At the a learned potential (on structures that it relaxed and DFT didn't) level, Y2CoMnO6 (P21/c) (ion: Cu, by: interstitial, directions: 1) shows a copper interstitial migration energy along the most favorable pathway (machine-learning potential) of 1.06 eV.
According to r2SCAN, a (0001) slab of LiMg3Pt2Ga2 (P3m1) has a surface energy σ of 0.7 J/m^2.
According to r²SCAN+U+rVV10, TiWO2(PO4)2 (P4/n) has a modulus of rigidity of 62 GPa and a Young's modulus of 141 GPa.
According to r²SCAN+rVV10, Be5Sb2Te4 (I-4m2) has a volume of 23 Å³ per atom.
According to r2SCAN, a (10-3) slab of Mg5TeSe3S (P2_1) has a surface energy σ of 0.5 J/m^2.
According to r2SCAN, Sc2NiRu (Fm-3m) has a modulus of rigidity of 64 GPa and a Young's modulus of 165 GPa.
At the r2SCAN level, the (10-1) surface of BiNb2SbO8 (P21) shows a surface energy σ of 0.6 J/m^2.
At the r2SCAN level, He_i in USc6C6 (R-3) shows a binding energy of an extra helium atom to the host lattice of -1.12 eV, a lattice volume expansion due to a single helium interstitial of 3.9 Å^3 and a change in total magnetization of the cell upon insertion of one He atom of 0.00 Bohr magnetons.
According to HSE06, ScGaO3 (P6_3cm) has a calculated smallest direct band-gap energy Eg,dir of 5.11 eV.
At the r²SCAN+rVV10 level, spinel HgAl2S4 shows a hydrogenic donor binding energy of 14.0 meV, an effective donor Bohr radius aD of 39.5 Å and an effective static dielectric constant seen by a point charge of 13.0.
At the r2SCAN level, Ba2ZnPoO6 (Fm-3m) shows a magnetic moment per atom of 0.0 Bohr magnetons per atom.
At the HSE06 level, BeS (beryllium sulfide) (Cc) shows a calculated E_gap of 3.3 eV. Experimentally, BeS (F-43m) has a band gap of 5.5 eV.